First-principles data

m-hafnium dioxide, Sn–vacancy defect pair (Sn_Hf–V_O), O site, CN = 3 (Hf), d_avg = 2.08 Å, M = 1 μB (q = -1), 0 μB (q = -2)
functional: r2SCAN
remark: the host also self-traps holes; such values missed their lab check
emission linewidth at 0 K for hole capture by the -2 charge state: 0.45 eV

beta-Si3N4 (space group P63/m), interstitial Ag, net spin 1 μB at charge 0 and 0 μB at charge -1
functional: HSE06
remark: such values missed their lab check
emission linewidth at 0 K for hole capture by the -1 charge state: 0.60 eV

4H-silicon carbide, Cu substituting for Si (Cu_Si), hexagonal Si site, spin moment 2 μB in charge state +1 and 3 μB in charge state 0
functional: DD-r2SCAN
remark: the spin is unsure; such values missed their lab check
free-to-bound emission linewidth at 0 K (electron capture in charge state +1): 0.31 eV

cubic BAs (space group F-43m), vacancy of B, net spin 3 μB at charge 0 and 2 μB at charge -1
functional: HISS
remark: the spin is unsure; such values missed their lab check
emission linewidth at 0 K for hole capture by the -1 charge state: 0.15 eV

diamond cubic silicon (space group Fd-3m, No. 227), As–C defect pair (As_Si–C_Si), net spin moment: 1 μB for charge 0, 0 μB for charge -1
functional: HSE06
remark: the pair isn't bound at some charges; such values missed their lab check
emission linewidth at 0 K for hole capture by the -1 charge state: 0.15 eV

2H-aluminum nitride, C substituting for N (C_N), net spin moment: 1 μB for charge 0, 0 μB for charge -1
functional: DD-r2SCAN
remark: this level is far from its measurements; such values missed their lab check
free-to-bound emission linewidth at 0 K (electron capture in charge state 0): 0.61 eV
emission linewidth at 0 K for hole capture by the -1 charge state: 0.56 eV

β-gallia, Hg substituting for Ga (Hg_Ga), Ga site, CN = 6 (O), d_avg = 2.00 Å, M = 1 μB (q = 0), 0 μB (q = -1)
functional: DD-r2SCAN
remark: such values missed their lab check
free-to-bound emission linewidth at 0 K (electron capture in charge state 0): 0.51 eV

2H-molybdenum(IV) sulfide (space group P63/mmc, No. 194), Mo-site vacancy (V_Mo), net spin moment: 0 μB for charge 0, 1 μB for charge -1
functional: DD-r2SCAN
remark: the spin is unsure; may be a broken-symmetry spin state; such values missed their lab check
free-to-bound emission linewidth at 0 K (electron capture in charge state 0): 0.06 eV
emission linewidth at 0 K for hole capture by the -1 charge state: 0.05 eV